With DFT-r2SCAN, we obtain for Zr4FePt(111) surface [I422] a work function of 3.60 eV.
With DFT-r2SCAN, we obtain for Sr2Ir(110) surface [Fm-3m] a work function of 2.48 eV.
Calculations on Ti2HgN(0001) surface [P63/mmc] with DFT-r2SCAN yield a work function of 4.05 eV.
Calculations on the (100) surface of TaCo4Ga3 [I4/mmm] with DFT-r2SCAN yield a work function of 4.65 eV.
Calculations on TaNb4Ge3(411) surface [I4/mcm] with DFT-r2SCAN yield a work function of 4.06 eV.
Calculations on the (201) surface of Nb4NiGe [P4/mcc] (no spin) with DFT-r2SCAN yield a work function of 3.96 eV.
With DFT-r2SCAN, we obtain for Sc2Rh3In(0001) surface [P-3m1] a work function of 3.13 eV.
With DFT-r2SCAN, we obtain for Cu3SbTe4(102) surface [I-42m] a work function of 5.06 eV.
With DFT-r2SCAN, we obtain for Mn8Ir(100) surface [I4/mmm] a work function of 3.71 eV.
With DFT-r2SCAN, we obtain for MgPt7Ge2(118) surface [I4/mmm] a work function of 5.10 eV.
Calculations on the (001) surface of LaPdSi2 [Cmcm] with DFT-r2SCAN yield a work function of 3.74 eV.
Calculations on Sm-type Tb(0001) surface with r²SCAN+rVV10 yield a work function of 3.40 eV. Measurements on Tb (P63/mmc) find a work function of 3 eV (photoemission).